Calculated properties

Task: estimate the r2SCAN meta-GGA result for Au2In3 (P-3m1).
Answer: energy of formation -0.23 eV/atom